{"compound": "MgZrAl", "space_group": "P-62m, no. 189", "method": "r²SCAN", "quadrupole coupling size (Zr) [MHz]": 50.8, "highest NQR line (Zr) [MHz]": 15.2}
{"compound": "Ba2LaMoO6", "space_group": "C2/m", "method": "r²SCAN+U", "quadrupole coupling size (La) [MHz]": 29.0, "highest NQR line (La) [MHz]": 6.22, "field gradient Vzz (Mo) [×10²¹ V/m²]": 6.43, "field gradient's asymmetry (Mo)": 0.25, "quadrupole coupling size (Mo) [MHz]": 3.42, "highest NQR line (Mo) [MHz]": 1.01}
{"compound": "CaPdIn", "space_group": "Pnma, no. 62", "method": "r²SCAN", "quadrupole coupling size (In) [MHz]": 156, "highest NQR line (In) [MHz]": 26.0}
{"compound": "BaMo(PO4)2", "space_group": "C2/m", "method": "r²SCAN+U", "quadrupole coupling size (Mo) [MHz]": 7.53, "highest NQR line (Mo) [MHz]": 2.04, "field gradient Vzz (P) [×10²¹ V/m²]": -2.78, "field gradient's asymmetry (P)": 0.36}